Computed values

DD-r2SCAN run on alpha-Al2O3 (space group #167), P incorporated on the Al sublattice (P_Al), net spin 0 μB at charge 0 and 1 μB at charge -1 (remark: other motions may carry the capture; from an extrapolated curve; such barriers missed their lab check, and real ones can be far lower) finished: Marcus capture barrier (hole capture at charge -1) = 1.00 eV
DLPNO-CCSD(T)/CBS//B3LYP-D4 plus ωB97M-V/SMD solvation with no outer waters and a literature proton hydration energy run on aqueous deprotonation step [NbOF3(OH)(H2O)]⁻ → [NbOF3(OH)2]²⁻ + H⁺ (remark: the same calculation in ωB97M-V/SMD missed its lab check; the method's mean absolute error on like measurements is 4.4 log units) finished: pKa at 25 °C = 13.4
HSE06 on r2SCAN geometries run on amorphous indium gallium zinc oxide with an atomic ratio of In:Ga:Zn = 10:1:1, O atom (neighbours Ga at 1.87 Å (which has 4 O), In at 2.07 Å (5 O), In at 2.09 Å (3 O); 3.29 Å from the defect) at an O vacancy (charge +1; the missing O was bonded to 3 In; nearest metals In at 1.7 Å, In at 2.2 Å, In at 2.3 Å, In at 3.2 Å and In at 3.6 Å) (remark: not checked against measurements; a learned potential made the glass; this form is never the stable one in HSE06) finished: isotropic ¹⁷O hyperfine coupling = -35.8 MHz, principal ¹⁷O hyperfine value (smallest in size) = -26.0 MHz, principal ¹⁷O hyperfine value (middle in size) = -26.3 MHz, principal ¹⁷O hyperfine value (largest in size) = -55.0 MHz
rev-vdW-DF2//r2SCAN+rVV10 run on H2 adsorbate on a bare β-Ga2O3(010) slab, coverage 0.73 per nm², intact (remark: the surface is metastable, as it has a lower form; at best metastable, as a reacted form is lower in r2SCAN+rVV10) finished: adsorption energy (negative if bound) = -0.17 eV
RPBE + Boltzmann transport run on InPdLu (space group #189) (remark: the same calculation in r2SCAN missed its lab check) finished: phonon-limited resistivity at 373 K (along a) = 70.6 μΩ cm, phonon-limited resistivity at 373 K (along c) = 32.2 μΩ cm, phonon-limited resistivity at 373 K (averaged over directions) = 50.6 μΩ cm
HSE06 (partly with r2SCAN force constants) + T-matrix and Boltzmann transport run on Si-I, substitutional Ga (Ga_Si), charge -1, no free-carrier scattering, 1e20 defects/cm³ (remark: the same calculation in r2SCAN missed its lab check on dopants that give free carriers) finished: reduction of the lattice thermal conductivity at 300 K = 42 %, added thermal resistivity at 300 K = 4.1 m K/kW
PBEsol run on anatase TiO2:In,Sb (1 In and 1 Sb at Ti sites, 8-formula-unit cell), lowest arrangement found, stress-free, space group P1, the ideal anatase cell's axes a ≤ b (remark: the same calculation in PBEsol on the r2SCAN+rVV10 structure missed its lab check) finished: optical permittivity along a = 5.94, optical permittivity along b = 5.82, optical permittivity along c = 5.59
PBEsol run on ZrO2 in the tetragonal P42/nmc phase, clamped to the polar phase's (001) plane at -2% biaxial strain, in its own lowest orientation (remark: not checked against measurements) finished: shortest edge of the pseudocubic cell = 4.950 Å, middle edge of the pseudocubic cell = 5.106 Å, longest edge of the pseudocubic cell = 5.152 Å
rev-vdW-DF2 run on the reaction 13 CoSi2(s) + Co(acac)2(g) → 14 CoSi(s) + 2 SiO2(s) + 10 SiC(s) + 7 H2(g), acac: acetylacetonate (remark: this method missed its lab check, putting depositions too far uphill) finished: electronic reaction energy = -13.30 eV, reaction free energy with each gas at 1 bar (200 °C) = -16.89 eV, reaction free energy with each gas at 1 bar (300 °C) = -17.33 eV, reaction free energy with each gas at 1 bar (400 °C) = -17.77 eV
harmonic transition-state theory on RPBE//rev-vdW-DF2 run on reaction Rh(cyclo[CCHCHCHCH])(CO)2* → Rh(CO)2* + cyclo[CCHCHCHCH]* on Si-terminated MnP-type RhSi(011) (axes b < a < c) finished: log10 of the forward rate constant in s⁻¹ (200 °C) = 6.3, log10 of the forward rate constant in s⁻¹ (300 °C) = 7.5, log10 of the forward rate constant in s⁻¹ (400 °C) = 8.3, log10 of the backward rate constant in s⁻¹ (300 °C, per site at unit coverages) = 3.4
r2SCAN+rVV10 on rev-vdW-DF2 geometries run on clean TiN(100) surface, ordered monolayer of the phosphonic acid C11H25O3P (R-PO(OH)2 → RPO3H* + ½ H2, R = undecyl), 3.2 molecules per nm², 2 per cell (remark: not checked against measurements) finished: reaction energy per molecule (from the uncoated surface and the gas, negative if favourable) = -4.18 eV, work function of the uncoated surface = 2.79 eV
scalar-relativistic PBE0 run on krypton–cesium neutral-atom pair in isolation, lowest electronic state found, head-on collision, by centre-of-mass energy (remark: not checked against measurements) finished: distance of closest approach (at 1 eV) = 2.771 Å, distance of closest approach (at 3 eV) = 2.427 Å, distance of closest approach (at 10 eV) = 2.035 Å, distance of closest approach (at 30 eV) = 1.668 Å, distance of closest approach (at 100 eV) = 1.278 Å, distance of closest approach (at 300 eV) = 0.965 Å